{"formula": "TiP2S6", "sg": "R3", "case": "sheet, 1 layer", "xc": "EV93", "conduction band minimum below the vacuum level [eV]": 4.60}
{"formula": "tetragonal SnAuPd2", "sg": "P4/mmm, No. 123", "case": "neutral Au antisite on the Pd site, 32-atom supercell", "xc": "BEEF-vdW", "remark": "doubtful: it relaxed to a cell whose proportions differ from the given one's by over 8%", "mean density of states in a window of roughly ±0.4 eV centred on E_F [states/eV per atom]": 0.498}